DFT results

| Compound | System | Theory | Remark | Result |
|---|---|---|---|---|
| amorphous mixed oxide of indium, gallium and zinc in the atomic proportions 10:1:1 | O atom (bonded to 4 In; 2.90 Å from the defect) at an O vacancy holding one H (charge +1; as H on metal; the missing O was bonded to 4 In; nearest metals In at 2.2 Å, In at 2.2 Å, In at 2.3 Å, In at 2.3 Å and In at 3.4 Å) | DFT-r2SCAN | such values missed their lab check; a learned potential made the glass | ¹⁷O quadrupolar coupling constant C_Q 1.95 MHz; η_Q 0.63 |
| clean Rh(111) | Cl atom (in AlCl2; bonded to Al, and to Rh of the surface) of the adsorbed product of the step AlCl3 → AlCl2* + Cl*, adsorbate coverage of 1.01 per nm² | RPBE ΔSCF on r2SCAN+rVV10 geometries | its lab check passed, but had no case like this; the product may have lower forms | Cl 2p3/2 core-level binding energy relative to E_F (calibrated against one experimental peak) 198.47 eV |
| AlHMe2 adsorbed on α-quartz SiO2(0001) with 9.7 geminal silanols per nm² | coverage 0.70 per nm², intact | RPBE-D3//r2SCAN+rVV10 | the same calculation in r2SCAN+rVV10 missed its lab check; counts from the monomer, though the vapour can be largely dimers | E_ads (negative for stable adsorption) -0.91 eV |
| process SO2H2(g) + e⁻ → HSO2⁺(g, rearranged) + H(g) + 2e⁻ | - | CCSD(T)//ωB97X-D3(BJ) | not checked against measurements | 0 K thermochemical limit for the reaction 10.87 eV |
| NH2/NH-terminated amorphous Si3N4 (4.3 NH2/nm², 4.3 NH/nm²) | reaction N-H* + SiH2I2 → N-SiH2I* + HI, 1.16 nm² supercell, gas pressure 10 Pa | transition-state theory on optB88-vdW//r2SCAN+rVV10 | not checked against measurements; its edge-sharing tetrahedra may be unusually reactive; one patch of a glass that a learned potential made; the adsorbed by-product has given its proton to another atom; the slab has a lower form | Arrhenius activation energy for desorption of the gaseous product at 250 °C 0.97 eV; log10 of the rate coefficient for desorption of the gaseous product in s⁻¹ at 250 °C 6.7 |
| MoH(a) → Mo(a) + H(a) dissociation step on the Si-terminated (112) facet of tetragonal MoSi2 | - | harmonic transition-state theory on RPBE//rev-vdW-DF2 | the barrier may be too low, as DFT didn't follow the whole path | log10 k_fwd (s⁻¹) at 200 °C 6.0; log10 k_fwd (s⁻¹) at 300 °C 7.3; log10 k_fwd (s⁻¹) at 400 °C 8.2; log10(k_rev/s⁻¹) at 300 °C, per site at unit coverages 6.0 |
| fluorinated hexagonal La2O3(0001), with 15.0 F per nm² | band of the skeletal bend at La bonded to five F and three O (mixed with the antisymmetric La-O stretch of O bonded to three La; the higher in wavenumber of 2 such; one mode per cell), 1.2 nm² per periodic cell | rev-vdW-DF2 | not checked against measurements; one of several forms of this termination | integrated IR absorption intensity per cell, polarised along the surface normal 46 km/mol |
| lone molybdenum atom on a free-standing one-layer 1H-MoTe2 membrane with one vacant Te column (two Te atoms missing) | - | RPBE on r2SCAN+rVV10 geometries | not checked against measurements; the top is a crossing of two electronic states; leaving the opening costs more | through-plane migration barrier across the sheet from the landing site 0.79 eV |
| gaseous Rh(NH2NH)(cod) | cod: 1,5-cyclooctadiene | ωB97X-D3(BJ) | - | dipole moment 2.31 D |
| reaction Ru(PhEt)(chd)(g) + 4 N2H4(g) → Ru(s) + C6H6(g) + 8 HCN(g) + 10 H2(g) | PhEt: ethylbenzene, chd: 1,3-cyclohexadiene | r2SCAN+rVV10//rev-vdW-DF2 | this method missed its lab check, putting depositions too far uphill | E_elec(products) − E_elec(reactants) 11.09 eV; Gibbs free energy change at 200 °C for gaseous reactants and products each at 1 bar -1.09 eV; Gibbs free energy change at 300 °C for gaseous reactants and products each at 1 bar -3.06 eV; Gibbs free energy change at 400 °C for gaseous reactants and products each at 1 bar -5.06 eV |
| monoclinic hafnium(IV) oxide | Ag interstitial, lowest-energy structure on the migration pathway | DFT-r2SCAN | a rival form or path lies close; the supercell may bias an open shell's anisotropy; not checked against measurements | min eig(P_ij), elastic dipole tensor, q = +2, E_F − E_VBM = 0 (positive for expansion) 6.7 eV; middle eigenvalue of the elastic dipole tensor, charge state +2, E_F at the valence band maximum (positive for lattice expansion) 17.3 eV; P_1 in the +2 charge state for E_F = E_v (elastic dipole principal values ordered P_1 ≥ P_2 ≥ P_3, positive for dilatation of the crystal) 20.0 eV |
| bare NiSi(010), in the setting Pnma, whose b is the shortest axis | C atom (bonded to 3 H and Al, and to Ni of the surface; C-Al 2.08 Å, C-surface Ni 2.20 Å) of intact adsorbed AlMe3, coverage 0.89 per nm² | r2SCAN+rVV10 | the thin slab distorts; the surface is metastable, as it has a lower form; at best metastable, as a reacted form is lower | shortest C–H bond 1.09 Å; longest C–H bond length 1.10 Å; perpendicular height above the outermost heavy atom of the adsorbate-free substrate 2.4 Å |
| gaseous Zr(SiMe3)Cl3⁻ | doublet, anion of: trichloro(trimethylsilyl)zirconium | ωB97X-D3(BJ) | - | energy of zero-point vibrations 3.102 eV |
| Zn at a Σ = 13 (320)[001] symmetric tilt GB in face-centred cubic Cu | Cu substitutional site, 2.7 Å off the boundary plane, 1 solute/0.69 nm² | DFT-r2SCAN | this method missed its lab check | energy of the segregated solute minus that of the solute on a substitutional site in bulk Cu -0.02 eV |
| N occupying the oxygen site in amorphous 1:3:2 In-Ga-Zn oxide | charge state q = 0, N with Ga neighbors at 1.91 Å, 1.91 Å and 1.91 Å | DFT-r2SCAN | a learned potential made the glass | Bader effective charge of that N -1.19 e |
| atomic F adsorbed on Mo(110) precovered with 6.2 O per nm² | 1.12 nm² cell | rev-vdW-DF2 | - | q_Bader(ads) -0.70 e; ΔΦ (after minus before adsorption) 0.12 eV; highest harmonic wavenumber of the adsorbate 381 cm-1 |
| fragmentation of MgF into magnesium and fluorine atoms in the vapor phase | - | B2GP-PLYP-D3(BJ)//ωB97X-D3(BJ) | not checked against measurements | energy required to break the bond at T = 0 K 4.50 eV |
| a-InGaZnO4 cooled at a rate of 270 × 10¹² K/s | O atom (of a hydroxyl; neighbours In at 2.18 Å (which has 5 O), In at 2.20 Å (5 O), Zn at 2.45 Å (4 O); H at 0.990 Å; 0.99 Å from the defect) at an O vacancy holding two H (charge +2; as one H on metal and a hydroxyl; the missing O was bonded to 2 In and 2 Ga; nearest metals Ga at 1.8 Å, In at 2.0 Å, Ga at 2.4 Å, In at 2.6 Å and In at 3.7 Å) | HSE06 ΔSCF on r2SCAN geometries | a learned potential made the glass; without the cell's charged background, about 0.2 eV higher per unit of positive charge | oxygen 1s core-level binding energy minus its mean value in the film without defects 1.50 eV |
| hydrolysis of the Ge-Ge bond in GeH(GeH3)2-GeH3 (a cluster model of germanium) in aqueous solution | pure water, 3 explicit water molecules added, direct reaction, no adduct formed | PBE0-D3(BJ)/SMD//B3LYP-D4 | this method missed its lab check | complexation free energy at 25 °C (reactant complex minus separated reactants) 16.7 kJ/mol; Gibbs energy of the first intermediate relative to the separated reactants (with the bond broken and a new group on the center, 25 °C) 163.3 kJ/mol; G(INT2) − G(separated reactants) at 25 °C (bond broken, new group on the center) 157.0 kJ/mol; Gibbs free energy of the product complex relative to the separated reactants at 25 °C 52.7 kJ/mol |
| gas-phase dissociative electron attachment e⁻ + AlBr3(SMe2) → AlBr2(SMe2)⁻ + Br | - | CCSD(T)//ωB97X-D3(BJ) | not checked against measurements | 0 K thermochemical limit for the reaction 2.67 eV |
| Ba-doped polar orthorhombic HfO2 (Pca2₁) with Ba on 3.12% of cation sites and charge-compensating vacancies on 1.56% of O sites | single-domain (111) epitaxial film at -1% in-plane biaxial strain, single Hf31BaO63 SQS, 1 ∥ long axis, 3 ∥ polarization defined relative to the fluorite phase | DFT-r2SCAN | not checked against measurements | elastic stiffness coefficient c44 (Voigt notation) 95 GPa; elastic stiffness coefficient c55 (Voigt notation) 91 GPa; elastic stiffness coefficient c66 (Voigt notation) 128 GPa |
| complexed product pair [MoCl4···SiCl(NH2)3] from the reaction of MoCl5 with Si(NH2)3 in the gas phase | triplet; second reactant: a molecular model of a K centre, which is a threefold Si with an unpaired electron; surface modeled: silicon nitride | ωB97X-V | - | r(Mo–Cl) of the scissile bond 4.52 Å; Mayer bond order of the reaction's scissile Mo–Cl bond 0.00; d(Si–Cl) for the bond formed by the reaction 2.03 Å; Mayer bond index of the Si-Cl bond that the reaction creates 1.25 |
| charge-compensated Al/Y co-doped polar orthorhombic ZrO2 (Pca2_1) with Al on 3.12% and Y on 3.12% of cation sites and vacancies on 1.56% of O sites | zero stress, single Zr30AlYO63 SQS, homogeneous polarization switching via the tetragonal phase | DFT-r2SCAN | the same calculation in r2SCAN+rVV10 missed its lab check; real films switch at far lower fields | intrinsic coercive field for forward switching, from the steepest slope of the energy path 9.0 MV/cm; ideal coercive field from the steepest point of the switching energy profile, backward 7.1 MV/cm |
| amorphous In-Zn oxide (In:Zn = 1:3) | Zn atom (bonded to 4 O; to 5 O without the defect; 3.37 Å from the defect) at interstitial H (charge +1; as a hydroxyl; nearest metals Zn at 2.2 Å, Zn at 2.3 Å, In at 2.7 Å, In at 2.8 Å and Zn at 2.9 Å) | DFT-r2SCAN | not checked against measurements; a learned potential made the glass; without the cell's charged background, about 0.2 eV higher per unit of positive charge; with the core hole its sign may differ | ΔE_B(Zn 1s, initial state) with respect to the pristine-film Zn average 0.47 eV; initial-state Zn 1s core-level shift (CLS) from the same atom's binding energy in the pristine structure 0.20 eV |